DFT results

formula, case, method, remark, result
gas-phase reaction Hf(MeCp)2(CH3)2 + B(OH)(OSiH3)2 → Hf(OB(OSiH3)2)(MeCp)(CH3)2 + MeCpH, second reactant: a molecular model of boron's hydroxyl; surface modeled: silica; MeCpH: 1-methylcyclopentadiene, ωB97X-D3(BJ), -, "ΔS‡ (298 K, 1 bar, singlet path, vs. separated reactants) -187.1 J/(mol K); ZPE contribution to ΔH‡ relative to the separated reactants on the singlet surface -13.9 kJ/mol"
addition WOF4(g) + HCl(g) → W(OH)ClF4(g), -, ωB97X-D3(BJ), -, "ΔS‡ (298 K, 1 bar, singlet path, vs. separated reactants) -140.5 J/(mol K); ZPE contribution to ΔH‡ relative to the separated reactants on the singlet surface -0.2 kJ/mol"
the gas-phase oxidative addition Ru(CO)4 + NH3 → RuH(NH2)(CO)4, -, ωB97X-D3(BJ), -, "ΔS‡ (298 K, 1 bar, singlet path, vs. separated reactants) -147.8 J/(mol K); ZPE contribution to ΔH‡ relative to the separated reactants on the singlet surface -3.5 kJ/mol"
gas-phase formation of Mo(HCOO)Cl3 and HCl from MoCl4 and HCOOH by protonolysis, -, ωB97X-D3(BJ), -, "ΔS‡(298 K, 1 bar) from separated reactants on the triplet surface -154.7 J/(mol K); vibrational zero-point energy of the triplet transition state relative to that of the isolated reactants -5.9 kJ/mol"
the gas-phase reaction SiCl(CH3)3 + cyclo[OSiH2OSiH2] → Si(CH3)3(OSiH2OSiH2Cl), second reactant: a molecular model of a siloxane ring of two Si; surface modeled: silica, ωB97X-D3(BJ), -, "ΔS‡ (298 K, 1 bar, singlet path, vs. separated reactants) -167.6 J/(mol K); ZPE contribution to ΔH‡ relative to the separated reactants on the singlet surface 5.1 kJ/mol"
gas-phase ligand exchange between TaCl5 and Si2H6 to form TaHCl4 and SiH3SiH2Cl, -, ωB97X-D3(BJ), -, "ΔS‡ (298 K, 1 bar, singlet path, vs. separated reactants) -158.6 J/(mol K); ZPE contribution to ΔH‡ relative to the separated reactants on the singlet surface 5.6 kJ/mol"
gas-phase reaction between MoO2Br2 and SiCl3 yielding MoO2Br and SiBrCl3 by abstraction, -, ωB97X-D3(BJ), -, activation entropy at 298 K and 1 bar relative to the separated reactants on the doublet surface -177.1 J/(mol K); change in zero-point energy on going from the free reactants to the doublet transition state 2.2 kJ/mol
the gas-phase abstraction TiI4 + H → TiI3 + HI, -, ωB97X-D3(BJ), -, activation entropy at 298 K and 1 bar relative to the separated reactants on the doublet surface -79.6 J/(mol K); change in zero-point energy on going from the free reactants to the doublet transition state 2.4 kJ/mol
gas-phase ligand exchange between Pt(CH3)2(CO)2 and BH3 to form PtH(CH3)(CO)2 and BH2CH3, -, ωB97X-D3(BJ), -, "ΔS‡ (298 K, 1 bar, singlet path, vs. separated reactants) -158.1 J/(mol K); ZPE contribution to ΔH‡ relative to the separated reactants on the singlet surface 11.5 kJ/mol"
gas-phase reaction HfCpCl3 + cyclo[OSiH2OSiH2OSiH2] → Hf(OSiH2OSiH2OSiH2Cl)CpCl2, second reactant: a molecular model of a siloxane ring of three Si; surface modeled: silica, ωB97X-D3(BJ), -, "ΔS‡ (298 K, 1 bar, singlet path, vs. separated reactants) -205.6 J/(mol K); ZPE contribution to ΔH‡ relative to the separated reactants on the singlet surface 4.4 kJ/mol"
oxidative addition of CH4 to Ir(acac)(CO)2 to form IrH(acac)(CH3)(CO)2 in the gas phase, acac: acetylacetonate, ωB97X-D3(BJ), -, "ΔS‡ (298 K, 1 bar, singlet path, vs. separated reactants) -117.8 J/(mol K); ZPE contribution to ΔH‡ relative to the separated reactants on the singlet surface -5.1 kJ/mol"
gas-phase silylation Cu(acac)2 + Si2H6 → Cu(SiH3)(acac) + SiH3OC(CH3)(CHC(CH3)(O)), acac: acetylacetonate, ωB97X-D3(BJ), -, activation entropy at 298 K and 1 bar relative to the separated reactants on the doublet surface -160.2 J/(mol K); change in zero-point energy on going from the free reactants to the doublet transition state 4.4 kJ/mol
gas-phase reaction HCl + cyclo[NHSiH2NHSiH2] → NH2SiH2NHSiH2Cl, second reactant: a molecular model of a silazane ring of two Si; surface modeled: silicon nitride, ωB97X-D3(BJ), a structure keeps a stray imaginary mode, "ΔS‡ (298 K, 1 bar, singlet path, vs. separated reactants) -146.2 J/(mol K); ZPE contribution to ΔH‡ relative to the separated reactants on the singlet surface 17.7 kJ/mol"
oxidative addition reaction IrH(CO)3 + H2 → IrH3(CO)3 in the gas phase, -, ωB97X-D3(BJ), -, "ΔS‡ (298 K, 1 bar, singlet path, vs. separated reactants) -86.7 J/(mol K); ZPE contribution to ΔH‡ relative to the separated reactants on the singlet surface 3.1 kJ/mol"
the gas-phase oxidative addition Rh(Me-amd)(CO)2 + HCl → RhH(Me-amd)Cl(CO)2, "Me-amd: N,N'-dimethylacetamidinate", ωB97X-D3(BJ), -, "ΔS‡ (298 K, 1 bar, singlet path, vs. separated reactants) -152.9 J/(mol K); ZPE contribution to ΔH‡ relative to the separated reactants on the singlet surface 2.1 kJ/mol"
gas-phase reaction MoH2Cp2 + C6H5OH → MoH(OC6H5)Cp2 + H2, "second reactant: a molecular model of a phenolic hydroxyl; surface modeled: an oxidised carbon mask, or a resist", ωB97X-D3(BJ), -, "ΔS‡ (298 K, 1 bar, singlet path, vs. separated reactants) -168.6 J/(mol K); ZPE contribution to ΔH‡ relative to the separated reactants on the singlet surface -12.9 kJ/mol"